At the r2SCAN meta-GGA level, ThFeSi3 in I4mm shows a K0 of 135 GPa.
At the r2SCAN meta-GGA level, tetrasulphur dinitride (S4N2) in P42nm, No. 102 shows a K0 of 8 GPa.
According to r²SCAN+U, TaMoO5 in C2/c, No. 15 has a K0 of 206 GPa.
According to r2SCAN meta-GGA, tau-Co21Al2B6 has a K0 of 236 GPa.
At the r²SCAN+rVV10 level, potassium tetraoxotechnetate(VII) (KTcO4) in P21/c, No. 14 shows a K0 of 18 GPa.
At the r2SCAN meta-GGA level, Li2BiSe3 in P-1 shows a K0 of 18 GPa.
According to r²SCAN+U, Fe9O10 in P-1 has a K0 of 165 GPa.
At the r2SCAN meta-GGA level, Sc2GaAs in Cmcm shows a K0 of 84 GPa.